DFT results

At the TASK level, O-site N near the a-SiO<sub>2</sub>/a-InGaZnO<sub>4</sub> interface (d<sub>int</sub> = 1.3 Å (in a-SiO<sub>2</sub>, from interface #1)) (remark: one site in one model; the same calculation in HSE06 missed its lab check) shows a (0/-1) charge transition level above the VBM of amorphous InGaZnO<sub>4</sub> of 1.03 eV.
According to r²SCAN, C_O-H complex near the a-HfO<sub>2</sub>/a-InGaZnO<sub>4</sub> interface (d<sub>int</sub> = 1.0 Å (in a-InGaZnO<sub>4</sub>, from interface #2)) (remark: one site in one model; one charge is only metastable; includes a wider rearrangement of the stack; the same calculation in HSE06 missed its lab check) has a (+3/+2) charge transition level above the VBM of amorphous InGaZnO<sub>4</sub> of 2.62 eV.
According to HSE06, near-interfacial V_Al defect with one H atom added, a-Al<sub>2</sub>O<sub>3</sub> on a-InGaZnO<sub>4</sub> (d<sub>int</sub> = 1.8 Å (in a-Al<sub>2</sub>O<sub>3</sub>, from interface #1)) (remark: one site in one model; a metastable level; the glass itself may hold the carrier; this method missed its lab check) has a (-1/-2) charge transition level above the VBM of amorphous InGaZnO<sub>4</sub> of 0.99 eV.